[r²SCAN+U shifted to the HSE06 gap] monoclinic BaFeNpO5 (C2/c): refractive index at long wavelengths = 2.17, electronic permittivity = 4.69, refractive index at 589 nm = 2.53, birefringence at long wavelengths = 0.139, birefringence at 589 nm = 0.483, onset of direct absorption at 1 per μm = 2.11 eV
[r2SCAN meta-GGA] tetragonal HfNbMo (I4mm): nearest neighbours (Nb–Mo) = 2.72 Å, nearest neighbours (Hf–Mo) = 2.90 Å
[r2SCAN meta-GGA] monoclinic RhPt2Bi4 (C2/m): bulk modulus = 88 GPa
[r²SCAN+rVV10] monoclinic CaSnS2 (P21/m): shear modulus = 30.3 GPa, Young's modulus = 75.2 GPa, Poisson ratio = 0.24, density = 3.91 g/cm³, hydrostatic bulk modulus = 47.6 GPa, universal anisotropy index = 0.69